Simulation summary

Crystal	Symmetry	Functional	Result
Be₂CdZnS₄	P3m1	PBEsol	hole mass (harmonic mean over directions) 0.597 m_e; shear modulus (Hill average) 34.73 GPa; Young's modulus (Hill average) 90.68 GPa; elastic constant C11 117.7 GPa; elastic constant C12 50.69 GPa
HfZr₂TiN₂	Pm	HSEsol	calculated band gap 0.00 eV